Relaxed structures from a DFT study of AlH(CH3) adsorbed on Al-terminated RuAl(100) precovered with 5.6 Cl per nm²

They can include metastable forms and reference structures, such as a clean host or a free molecule. Learned potentials proposed many of the starting structures, and made any amorphous part.

A slab (Al49CCl6H4Ru36), relaxed in rev-vdW-DF2 with the first 48 atoms held:
96
Lattice="10.7907 0 0 -4.1503 9.9606 0 0 0 25" pbc="T T F"
Al 0 0 6
Al 4.15 0.83 6
Al 8.3 1.66 6
Al 1.66 2.49 6
Al 5.81 3.32 6
Al -0.83 4.15 6
Al 3.32 4.98 6
Al 7.471 5.81 6
Al 0.83 6.64 6
Al 4.98 7.471 6
Al -1.66 8.3 6
Al 2.49 9.131 6
Ru 2.075 0.415 7.496
Ru 6.225 1.245 7.496
Ru -0.415 2.075 7.496
Ru 3.735 2.905 7.496
Ru 7.886 3.735 7.496
Ru 1.245 4.565 7.496
Ru 5.395 5.395 7.496
Ru -1.245 6.225 7.496
Ru 2.905 7.056 7.496
Ru 7.055 7.886 7.496
Ru 0.415 8.716 7.496
Ru 4.565 9.546 7.496
Al 0 0 8.993
Al 4.15 0.83 8.993
Al 8.3 1.66 8.993
Al 1.66 2.49 8.993
Al 5.81 3.32 8.993
Al -0.83 4.15 8.993
Al 3.32 4.98 8.993
Al 7.471 5.81 8.993
Al 0.83 6.64 8.993
Al 4.98 7.471 8.993
Al -1.66 8.3 8.993
Al 2.49 9.131 8.993
Ru 2.075 0.415 10.489
Ru 6.225 1.245 10.489
Ru -0.415 2.075 10.489
Ru 3.735 2.905 10.489
Ru 7.886 3.735 10.489
Ru 1.245 4.565 10.489
Ru 5.395 5.395 10.489
Ru -1.245 6.225 10.489
Ru 2.905 7.056 10.489
Ru 7.055 7.886 10.489
Ru 0.415 8.716 10.489
Ru 4.565 9.546 10.489
Al 0.023 0.033 12.015
Al 4.107 0.818 12.026
Al 8.308 1.655 11.98
Al 1.672 2.444 12.004
Al 5.808 3.298 11.959
Al -0.861 4.138 11.969
Al 3.295 4.97 11.967
Al 7.477 5.822 11.982
Al 0.822 6.66 11.98
Al 5.006 7.481 11.962
Al -1.627 8.323 12.016
Al 2.494 9.147 11.975
Ru 1.193 4.568 13.447
Ru 5.357 5.377 13.448
Ru 6.217 1.224 13.499
Ru -0.418 2.101 13.54
Ru 3.727 2.925 13.54
Ru 7.868 3.763 13.518
Ru -1.236 6.184 13.546
Ru 2.944 7.091 13.465
Ru 7.082 7.916 13.484
Ru 4.582 9.513 13.542
Ru 0.468 8.7 13.558
Ru 2.061 0.398 13.784
Al 8.282 1.665 14.76
Al 5.808 3.307 14.769
Al 3.233 5.032 14.847
Al 4.235 0.837 14.942
Al 1.639 2.623 14.878
Al 7.406 5.846 14.868
Al 0.909 6.605 14.875
Al 5.048 7.415 14.855
Al -1.58 8.162 14.888
Al 10.697 0.019 14.991
Al -0.882 4.146 14.996
Al 2.528 9.147 14.989
Al 2.073 0.406 16.456
H 3.843 0.743 16.606
Cl 2.147 5.878 16.822
Cl 6.109 6.485 16.837
C 0.003 0.11 17.141
Cl 1.858 2.54 17.241
Cl -1.246 4.23 17.155
Cl -1.525 8.276 17.249
H 6.043 9.151 17.241
Cl 2.78 9.422 17.15
H 10.15 0.992 17.288
H 0.606 0.07 18.071

A slab (Al49CCl6H4Ru36), relaxed in rev-vdW-DF2 with the first 48 atoms held:
96
Lattice="10.7907 0 0 -4.1503 9.9606 0 0 0 25" pbc="T T F"
Al 0 0 6
Al 4.15 0.83 6
Al 8.3 1.66 6
Al 1.66 2.49 6
Al 5.81 3.32 6
Al -0.83 4.15 6
Al 3.32 4.98 6
Al 7.471 5.81 6
Al 0.83 6.64 6
Al 4.98 7.471 6
Al -1.66 8.3 6
Al 2.49 9.131 6
Ru 2.075 0.415 7.496
Ru 6.225 1.245 7.496
Ru -0.415 2.075 7.496
Ru 3.735 2.905 7.496
Ru 7.886 3.735 7.496
Ru 1.245 4.565 7.496
Ru 5.395 5.395 7.496
Ru -1.245 6.225 7.496
Ru 2.905 7.056 7.496
Ru 7.055 7.886 7.496
Ru 0.415 8.716 7.496
Ru 4.565 9.546 7.496
Al 0 0 8.993
Al 4.15 0.83 8.993
Al 8.3 1.66 8.993
Al 1.66 2.49 8.993
Al 5.81 3.32 8.993
Al -0.83 4.15 8.993
Al 3.32 4.98 8.993
Al 7.471 5.81 8.993
Al 0.83 6.64 8.993
Al 4.98 7.471 8.993
Al -1.66 8.3 8.993
Al 2.49 9.131 8.993
Ru 2.075 0.415 10.489
Ru 6.225 1.245 10.489
Ru -0.415 2.075 10.489
Ru 3.735 2.905 10.489
Ru 7.886 3.735 10.489
Ru 1.245 4.565 10.489
Ru 5.395 5.395 10.489
Ru -1.245 6.225 10.489
Ru 2.905 7.056 10.489
Ru 7.055 7.886 10.489
Ru 0.415 8.716 10.489
Ru 4.565 9.546 10.489
Al 10.77 0.034 11.977
Al 4.124 0.825 11.97
Al 8.302 1.649 11.988
Al 1.659 2.501 11.982
Al 5.813 3.318 11.963
Al -0.805 4.152 11.982
Al 3.302 4.998 12.014
Al 7.458 5.825 11.962
Al 0.857 6.649 12.022
Al 4.932 7.467 12.022
Al -1.629 8.29 11.956
Al 2.526 9.078 12
Ru 6.194 1.235 13.437
Ru 7.063 7.931 13.436
Ru 2.058 0.405 13.489
Ru -0.454 2.087 13.536
Ru 3.772 2.874 13.545
Ru 7.906 3.776 13.475
Ru 1.246 4.578 13.528
Ru 5.394 5.35 13.484
Ru -1.286 6.192 13.529
Ru 0.436 8.732 13.511
Ru 4.602 9.561 13.584
Ru 2.932 7.025 13.885
Al 1.646 2.483 14.763
Al -1.659 8.303 14.751
Al 2.501 9.248 14.812
Al 8.227 1.713 14.889
Al 5.891 3.268 14.876
Al 3.359 4.824 14.945
Al 7.425 5.857 14.874
Al 0.664 6.628 14.908
Al 5.149 7.441 14.896
Al 0.016 0.051 14.999
Al 4.102 0.808 14.976
Al -0.811 4.137 14.993
Al 2.622 7.037 16.529
H 0.922 6.747 16.618
Cl 7.014 2.519 16.833
Cl 6.397 6.579 16.862
Cl 3.927 0.698 17.145
Cl 0.035 0.204 17.165
Cl -0.7 4.205 17.16
Cl 3.259 4.99 17.3
H 2.503 9.515 17.443
C 3.002 8.565 17.711
H 4.08 8.774 17.799
H 2.607 8.314 18.711

A slab (Al49CCl6H4Ru36), relaxed in rev-vdW-DF2 with the first 48 atoms held:
96
Lattice="10.7907 0 0 -4.1503 9.9606 0 0 0 25" pbc="T T F"
Al 0 0 6
Al 4.15 0.83 6
Al 8.3 1.66 6
Al 1.66 2.49 6
Al 5.81 3.32 6
Al -0.83 4.15 6
Al 3.32 4.98 6
Al 7.471 5.81 6
Al 0.83 6.64 6
Al 4.98 7.471 6
Al -1.66 8.3 6
Al 2.49 9.131 6
Ru 2.075 0.415 7.496
Ru 6.225 1.245 7.496
Ru -0.415 2.075 7.496
Ru 3.735 2.905 7.496
Ru 7.886 3.735 7.496
Ru 1.245 4.565 7.496
Ru 5.395 5.395 7.496
Ru -1.245 6.225 7.496
Ru 2.905 7.056 7.496
Ru 7.055 7.886 7.496
Ru 0.415 8.716 7.496
Ru 4.565 9.546 7.496
Al 0 0 8.993
Al 4.15 0.83 8.993
Al 8.3 1.66 8.993
Al 1.66 2.49 8.993
Al 5.81 3.32 8.993
Al -0.83 4.15 8.993
Al 3.32 4.98 8.993
Al 7.471 5.81 8.993
Al 0.83 6.64 8.993
Al 4.98 7.471 8.993
Al -1.66 8.3 8.993
Al 2.49 9.131 8.993
Ru 2.075 0.415 10.489
Ru 6.225 1.245 10.489
Ru -0.415 2.075 10.489
Ru 3.735 2.905 10.489
Ru 7.886 3.735 10.489
Ru 1.245 4.565 10.489
Ru 5.395 5.395 10.489
Ru -1.245 6.225 10.489
Ru 2.905 7.056 10.489
Ru 7.055 7.886 10.489
Ru 0.415 8.716 10.489
Ru 4.565 9.546 10.489
Al 10.779 0.003 11.968
Al 4.141 0.828 11.962
Al 8.306 1.683 11.978
Al 1.645 2.534 12.016
Al 5.814 3.331 11.972
Al -0.775 4.141 12.002
Al 3.309 4.965 12.003
Al 7.458 5.842 11.982
Al 0.808 6.614 12.013
Al 4.978 7.461 11.988
Al -1.649 8.271 11.968
Al 2.492 9.108 11.974
Ru 2.052 0.392 13.435
Ru 6.205 1.21 13.479
Ru 3.782 2.91 13.483
Ru 7.876 3.775 13.451
Ru -1.262 6.202 13.524
Ru 2.888 7.014 13.473
Ru 7.023 7.901 13.53
Ru 4.571 9.589 13.48
Ru -0.418 2.039 13.574
Ru 5.425 5.404 13.58
Ru 0.435 8.76 13.555
Ru 1.281 4.554 13.886
Al -0.94 4.095 14.821
Al -1.679 8.3 14.754
Al 4.098 0.851 14.887
Al 8.23 1.708 14.875
Al 1.755 2.342 14.876
Al 5.889 3.271 14.873
Al 3.478 4.964 14.945
Al 0.773 6.791 14.901
Al 4.91 7.53 14.863
Al 2.556 9.093 14.88
Al 7.464 5.861 15.003
Al 6.636 9.944 14.993
Al 1.143 4.824 16.517
H 0.811 6.528 16.62
Cl 7.021 2.371 16.844
Cl 3.16 1.473 16.89
Cl 3.519 8.408 16.858
Cl -0.001 0.011 17.166
Cl 7.458 6.002 17.178
Cl 3.264 4.925 17.311
H -1.232 3.967 17.358
C -0.17 3.917 17.672
H 0.075 2.853 17.812
H -0.154 4.42 18.654

A slab (Al49CCl6H4Ru36), relaxed in rev-vdW-DF2 with the first 48 atoms held:
96
Lattice="10.7907 0 0 -4.1503 9.9606 0 0 0 25" pbc="T T F"
Al 0 0 6
Al 4.15 0.83 6
Al 8.3 1.66 6
Al 1.66 2.49 6
Al 5.81 3.32 6
Al -0.83 4.15 6
Al 3.32 4.98 6
Al 7.471 5.81 6
Al 0.83 6.64 6
Al 4.98 7.471 6
Al -1.66 8.3 6
Al 2.49 9.131 6
Ru 2.075 0.415 7.496
Ru 6.225 1.245 7.496
Ru -0.415 2.075 7.496
Ru 3.735 2.905 7.496
Ru 7.886 3.735 7.496
Ru 1.245 4.565 7.496
Ru 5.395 5.395 7.496
Ru -1.245 6.225 7.496
Ru 2.905 7.056 7.496
Ru 7.055 7.886 7.496
Ru 0.415 8.716 7.496
Ru 4.565 9.546 7.496
Al 0 0 8.993
Al 4.15 0.83 8.993
Al 8.3 1.66 8.993
Al 1.66 2.49 8.993
Al 5.81 3.32 8.993
Al -0.83 4.15 8.993
Al 3.32 4.98 8.993
Al 7.471 5.81 8.993
Al 0.83 6.64 8.993
Al 4.98 7.471 8.993
Al -1.66 8.3 8.993
Al 2.49 9.131 8.993
Ru 2.075 0.415 10.489
Ru 6.225 1.245 10.489
Ru -0.415 2.075 10.489
Ru 3.735 2.905 10.489
Ru 7.886 3.735 10.489
Ru 1.245 4.565 10.489
Ru 5.395 5.395 10.489
Ru -1.245 6.225 10.489
Ru 2.905 7.056 10.489
Ru 7.055 7.886 10.489
Ru 0.415 8.716 10.489
Ru 4.565 9.546 10.489
Al 0.011 0 11.971
Al 4.135 0.84 11.962
Al 8.291 1.679 11.968
Al 1.655 2.528 11.999
Al 5.795 3.329 11.984
Al -0.78 4.152 11.995
Al 3.318 4.94 12.013
Al 7.456 5.848 11.985
Al 0.807 6.615 12.005
Al 4.984 7.461 11.991
Al -1.659 8.278 11.973
Al 2.507 9.107 11.967
Ru 7.87 3.78 13.447
Ru 2.077 0.396 13.468
Ru 6.202 1.199 13.472
Ru -0.45 2.047 13.53
Ru 3.779 2.875 13.55
Ru -1.269 6.209 13.534
Ru 2.898 7.01 13.465
Ru 7.019 7.906 13.547
Ru 0.445 8.764 13.508
Ru 4.589 9.591 13.48
Ru 5.422 5.405 13.588
Ru 1.265 4.591 13.827
Al 1.678 2.385 14.768
Al -0.94 4.093 14.828
Al -1.666 8.306 14.767
Al 8.222 1.704 14.868
Al 5.891 3.26 14.883
Al 3.466 4.936 14.938
Al 0.777 6.82 14.879
Al 4.913 7.527 14.888
Al 2.568 9.088 14.862
Al 0.024 0.009 14.99
Al 4.124 0.808 14.991
Al 7.46 5.866 15.009
Al 1.099 4.844 16.465
H 0.839 6.55 16.602
Cl 7.109 2.39 16.839
Cl 3.643 8.335 16.832
Cl 0.139 0.175 17.156
Cl 3.989 0.605 17.152
H -1.359 3.929 17.197
Cl 7.407 6.028 17.182
Cl 3.184 4.758 17.316
C -0.306 3.968 17.541
H -0.018 2.932 17.779
H -0.37 4.552 18.475

A slab (Al49CCl6H4Ru36), relaxed in rev-vdW-DF2 with the first 48 atoms held:
96
Lattice="10.7907 0 0 -4.1503 9.9606 0 0 0 25" pbc="T T F"
Al 0 0 6
Al 4.15 0.83 6
Al 8.3 1.66 6
Al 1.66 2.49 6
Al 5.81 3.32 6
Al -0.83 4.15 6
Al 3.32 4.98 6
Al 7.471 5.81 6
Al 0.83 6.64 6
Al 4.98 7.471 6
Al -1.66 8.3 6
Al 2.49 9.131 6
Ru 2.075 0.415 7.496
Ru 6.225 1.245 7.496
Ru -0.415 2.075 7.496
Ru 3.735 2.905 7.496
Ru 7.886 3.735 7.496
Ru 1.245 4.565 7.496
Ru 5.395 5.395 7.496
Ru -1.245 6.225 7.496
Ru 2.905 7.056 7.496
Ru 7.055 7.886 7.496
Ru 0.415 8.716 7.496
Ru 4.565 9.546 7.496
Al 0 0 8.993
Al 4.15 0.83 8.993
Al 8.3 1.66 8.993
Al 1.66 2.49 8.993
Al 5.81 3.32 8.993
Al -0.83 4.15 8.993
Al 3.32 4.98 8.993
Al 7.471 5.81 8.993
Al 0.83 6.64 8.993
Al 4.98 7.471 8.993
Al -1.66 8.3 8.993
Al 2.49 9.131 8.993
Ru 2.075 0.415 10.489
Ru 6.225 1.245 10.489
Ru -0.415 2.075 10.489
Ru 3.735 2.905 10.489
Ru 7.886 3.735 10.489
Ru 1.245 4.565 10.489
Ru 5.395 5.395 10.489
Ru -1.245 6.225 10.489
Ru 2.905 7.056 10.489
Ru 7.055 7.886 10.489
Ru 0.415 8.716 10.489
Ru 4.565 9.546 10.489
Al -0.004 0.013 11.979
Al 4.136 0.807 11.966
Al 8.311 1.661 11.978
Al 1.668 2.484 11.97
Al 5.836 3.304 11.961
Al -0.871 4.18 11.991
Al 3.29 4.996 11.96
Al 7.498 5.829 12.019
Al 0.807 6.657 12.014
Al 4.991 7.465 11.98
Al -1.636 8.283 12.02
Al 2.497 9.11 11.998
Ru 3.764 2.918 13.449
Ru 6.23 1.227 13.485
Ru -0.384 2.078 13.497
Ru 7.846 3.75 13.536
Ru 1.206 4.572 13.457
Ru 5.352 5.342 13.468
Ru 7.063 7.936 13.49
Ru 0.433 8.716 13.532
Ru 4.58 9.514 13.534
Ru 2.046 0.441 13.56
Ru 2.96 7.05 13.56
Ru -1.267 6.239 13.875
Al 4.157 0.844 14.76
Al 8.305 1.647 14.764
Al -0.86 4.024 14.826
Al 1.716 2.549 14.889
Al 3.265 4.917 14.864
Al 7.296 5.847 14.888
Al 0.991 6.68 14.888
Al 5.033 7.428 14.906
Al -1.676 8.436 14.945
Al 10.752 0.052 14.991
Al 5.815 3.266 14.965
Al 2.514 9.143 14.993
Al -0.93 6.199 16.507
H 0.758 6.531 16.598
Cl 2.378 3.709 16.845
Cl 6.087 6.619 16.865
Cl 10.573 0.453 17.136
Cl 5.92 3.012 17.126
Cl 2.564 9.135 17.163
H -0.866 3.614 17.269
Cl -1.582 8.199 17.314
C -1.253 4.594 17.617
H 8.463 4.449 17.813
H -0.731 4.761 18.575

A slab (Al48Cl6Ru36), relaxed in rev-vdW-DF2 with the first 48 atoms held:
90
Lattice="10.7907 0 0 -4.1503 9.9606 0 0 0 25" pbc="T T F"
Al 0 0 6
Al 4.15 0.83 6
Al 8.3 1.66 6
Al 1.66 2.49 6
Al 5.81 3.32 6
Al -0.83 4.15 6
Al 3.32 4.98 6
Al 7.471 5.81 6
Al 0.83 6.64 6
Al 4.98 7.471 6
Al -1.66 8.3 6
Al 2.49 9.131 6
Ru 2.075 0.415 7.496
Ru 6.225 1.245 7.496
Ru -0.415 2.075 7.496
Ru 3.735 2.905 7.496
Ru 7.886 3.735 7.496
Ru 1.245 4.565 7.496
Ru 5.395 5.395 7.496
Ru -1.245 6.225 7.496
Ru 2.905 7.056 7.496
Ru 7.055 7.886 7.496
Ru 0.415 8.716 7.496
Ru 4.565 9.546 7.496
Al 0 0 8.993
Al 4.15 0.83 8.993
Al 8.3 1.66 8.993
Al 1.66 2.49 8.993
Al 5.81 3.32 8.993
Al -0.83 4.15 8.993
Al 3.32 4.98 8.993
Al 7.471 5.81 8.993
Al 0.83 6.64 8.993
Al 4.98 7.471 8.993
Al -1.66 8.3 8.993
Al 2.49 9.131 8.993
Ru 2.075 0.415 10.489
Ru 6.225 1.245 10.489
Ru -0.415 2.075 10.489
Ru 3.735 2.905 10.489
Ru 7.886 3.735 10.489
Ru 1.245 4.565 10.489
Ru 5.395 5.395 10.489
Ru -1.245 6.225 10.489
Ru 2.905 7.056 10.489
Ru 7.055 7.886 10.489
Ru 0.415 8.716 10.489
Ru 4.565 9.546 10.489
Al 10.766 0.035 11.993
Al 4.126 0.835 11.982
Al 8.304 1.648 12.002
Al 1.66 2.491 11.985
Al 5.818 3.308 11.975
Al -0.815 4.153 11.986
Al 3.309 4.972 11.992
Al 7.459 5.828 11.977
Al 0.836 6.643 11.983
Al 4.967 7.476 12.001
Al -1.644 8.294 11.962
Al 2.523 9.102 11.982
Ru 2.056 0.411 13.505
Ru 6.2 1.219 13.465
Ru 7.905 3.78 13.494
Ru 1.248 4.567 13.51
Ru 5.378 5.347 13.498
Ru -1.277 6.209 13.541
Ru 7.054 7.931 13.465
Ru 0.428 8.729 13.502
Ru -0.453 2.1 13.563
Ru 3.773 2.899 13.561
Ru 2.943 7.02 13.584
Ru 4.593 9.552 13.614
Al 1.661 2.491 14.789
Al 0.819 6.639 14.789
Al -1.655 8.308 14.775
Al 2.498 9.12 14.796
Al 8.225 1.706 14.914
Al 5.883 3.267 14.9
Al 7.407 5.866 14.892
Al 5.063 7.418 14.912
Al 0.011 0.053 15.017
Al 4.113 0.815 14.979
Al -0.803 4.171 15.003
Al 3.304 4.934 15.014
Cl 7.049 2.501 16.838
Cl 6.337 6.587 16.843
Cl 4.024 0.489 17.124
Cl -0.711 4.475 17.146
Cl 0.041 0.253 17.171
Cl 3.215 4.773 17.168
